Al-doped tetragonal (P42/nmc) ZrO2 with Al on 6.25% of cation sites and compensating vacancies on 1.56% of O sites, clamped to the polar phase's (001) plane at -2% biaxial strain, in its own lowest orientation, one quasi-random Zr30Al2O63 cell; DFT (LDA) (remark: not checked against measurements); one third of the trace of the optical dielectric tensor 5.46
Ti-doped m-ZrO2 (P21/c), 18.8 cat% Ti, stress-free, one quasi-random Zr26Ti6O64 cell; r2SCAN+rVV10 (remark: not checked against measurements); one third of the trace of the optical dielectric tensor 5.18
Pca2₁ Hf0.25Zr0.75O2 with 12.5% Gd on cation sites, compensated by vacancies on 3.12% of O sites, stress-free, one quasi-random Zr21Hf7Gd4O62 cell; DFT-r2SCAN (remark: not checked against measurements; the polar phase is strongly distorted; a more distorted form of the stress-free polar phase is lower); one third of the trace of the optical dielectric tensor 4.82
Er-doped tetragonal (P42/nmc) Hf0.5Zr0.5O2 with Er on 6.25% of cation sites and compensating vacancies on 1.56% of O sites, clamped to the polar phase's (001) plane at 0% biaxial strain, in its own lowest orientation, one quasi-random Hf15Zr15Er2O63 cell; DFT (LDA) (remark: not checked against measurements; the tetragonal cell is distorted, and is tetragonal only on average); one third of the trace of the optical dielectric tensor 5.27